Simulation summary

An In atom (bonded to 5 O; 3.87 Å from the defect) at an O vacancy holding one H (charge +1; as H on metal; the missing O was bonded to 1 In, 2 Ga and 1 Zn; nearest metals Ga at 1.8 Å, Zn at 2.1 Å, In at 2.3 Å, Ga at 2.3 Å and Ga at 3.4 Å) in amorphous InGaZnO4 (a-InGaZnO4) was studied in r2SCAN meta-GGA (remark: not checked against measurements; a learned potential made the glass; without the cell's charged background, about 0.2 eV higher per unit of positive charge; with the core hole its sign may differ), where its initial-state In 1s core-level binding energy shift relative to the In average in the defect-free film equals 0.28 eV and its initial-state In 1s core-level shift (CLS) from the same atom's binding energy in the pristine structure equals -0.05 eV.